{"compound": "O2 as a molecular interstitial in an amorphous InGaZnO4 model obtained by cooling at 270 K ps⁻¹", "system": "at the edge of a void, where it stays an S = 1 O2 molecule at net charge 0, neither O attached to a metal atom", "method": "DD-PBE0", "remark": "a learned potential made the glass; not checked against measurements, and a related check on crystals missed; one site in one model", "effective Hubbard correlation energy U of the defect [eV]": 0.04}